crystal; space group; case; method; remark; result
Sc3Zn2Ga; P-3m1, trigonal; Ti substitutional on Sc (8-fold site), 1-in-18 replacement; LDA; doubtful: it includes the strain energy of another functional's geometry; substitution energy 0.5 eV
Ni2AgTe3; P-3m1, trigonal; neutral antisite Ag on the Ni sublattice (next to 6 Te), 36-atom simulation cell; PBEsol; -; density of states within about 0.4 eV of the Fermi level 0.387 states/eV per atom
MgV4S8; F-43m; (001) surface, 9.7 Å film; LDA; doubtful: it includes the strain energy of another functional's geometry; surface energy 0.5 J/m2
InAlBSb3; Imm2; (010) surface, 4.2 Å film; r2SCAN; -; "mean distance to the nearest neighbour 2.454 Å; distance between the film's outermost nuclei 5.530 Å; shortest distance between two atoms 2.194 Å"
HgZnSSe(110); P2221, orthorhombic; 4.1-Å-thick slab; HLE17; -; electron affinity 4.8 eV
Co4Ni(001); Immm, orthorhombic; 6.1-Å-thick slab; r2SCAN; -; "density of states within about 0.2 eV of the Fermi level 0.899 states/eV per atom; spin polarisation near the Fermi level -70.48 %; largest spin moment on one atom 1.968 μB"
KTaO3; Pm-3m; S substituting for O, 1 in 24; r²SCAN+rVV10; -; substitution energy 4.8 eV
Mg3RhAg2(110); P4/mmm, tetragonal; 11.2-Å-thick slab; HSE06; -; density of states within about 0.2 eV of the Fermi level 0.295 states/eV per atom
BaTiSe3; P3m1, trigonal; As substitutional on Se (9-fold site), 16.7% As-doped; WC; -; calculated gap between filled and empty levels 0.000 eV
Cs2ZnCl5; P4/mmm, tetragonal; -; r2SCAN; -; formation energy -1.6 eV/atom
Nb2CSb; R-3m, rhombohedral; -; HSEsol; -; density of states within about 0.4 eV of the Fermi level 0.500 states/eV per atom
K2Mo3As3; P-6m2, hexagonal; neutral H interstitial defect, 32-atom supercell, elemental reference states; MACE-MPA-0 (machine-learned potential); -; formation energy -0.3 eV
HfPd3Ga2; P-3m1; neutral Pd vacancy (next to 7 Ga, 1 Hf and 6 Pd), 36-atom cell, from the pure elements; optB88-vdW; doubtful: it includes the strain energy of another functional's geometry; formation energy 1.1 eV
Co4Ag4CuRu3; Cm, monoclinic; -; PBEsol; -; "density of states within about 0.4 eV of the Fermi level 1.132 states/eV per atom; spin polarisation near the Fermi level -32.08 %; largest spin moment on one atom 1.876 μB"
EuIr2Si2; I4/mmm; -; HSE06; -; "density of states within about 0.2 eV of the Fermi level 0.272 states/eV per atom; spin polarisation near the Fermi level 17.82 %; largest spin moment on one atom 6.877 μB"
Ca2InGa3Al4; P-4m2, tetragonal; -; HSEsol; -; density of states within about 0.4 eV of the Fermi level 0.229 states/eV per atom